1. CsKSi$_2$H$_6$ (R$\bar{3}$m): r2SCAN+U ΔSCF estimate (by force constants at a structure that a learned potential relaxed and DFT didn't) estimated Stokes shift of Eu²⁺ 0.50 eV, estimated width of Eu²⁺'s emission band at 300 K 296 meV
2. KYSiS$_4$ (P2$_1$): an estimate of the light of Eu²⁺ (r2SCAN+U ΔSCF and a learned potential's force constants for a structure that it relaxed and DFT didn't) estimated Stokes shift of Eu²⁺ 0.23 eV, estimated width of Eu²⁺'s emission band at 300 K 187 meV
3. SrHBr (strontium hydride bromide) (P4/nmm): an estimate of Eu²⁺'s light (r2SCAN+U ΔSCF and a learned potential's force constants) estimated Stokes shift of Eu²⁺ 0.80 eV, estimated width of Eu²⁺'s emission band at 300 K 387 meV
4. K4Ca(CN2)3 (Im-3m): an estimate of Eu²⁺'s light (r2SCAN+U ΔSCF and a learned potential's force constants) estimated Stokes shift of Eu²⁺ 0.20 eV, estimated width of Eu²⁺'s emission band at 300 K 186 meV